First-principles data

AgAuO4Sr2 (C2/m, No. 12) | PET-OMat-S (machine-learned potential) (remark: without LO-TO splitting) | top optical phonon: 536 cm⁻¹
Cs4I3F (Pm-3m) | PBE0 | calculated band gap: 5.76 eV